First-principles data

When one N2 molecule in amorphous phase of InGaZnO4 is calculated with rev-vdW-DF2 on r²SCAN+rVV10 geometries (remark: not checked against measurements; a learned potential made the glass; in some cells the gas reacts beyond the saddle, or the gas is partly an ion, which semilocal DFT favours, or a lower path may be missing, or what the saddle joins is unconfirmed, or the barrier is only a lower bound for its path, or one of the path's saddles is unconfirmed, so the barrier may be too low), the overall permeation barrier along the optimal minimum-energy path (MEP) through the glass, referenced to the isolated gas species (5-cell median) is 3.81 eV and the activation energy for diffusion, from the most stable site to the top of the easiest path through the glass (median of 5 cells) is 2.56 eV.